Simulation summary

* In₂V₃TiC₂ (P3m1), Zr-for-Ti substitution, on 1 of 4 sublattice sites: HSE (remark: doubtful: it includes the strain energy of another functional's geometry) energy of substitution 0.48 eV
* Ta₄C₂Se₃S (Pm): OFR2 DOS within ~0.4 eV of EF 0.228 states/eV per atom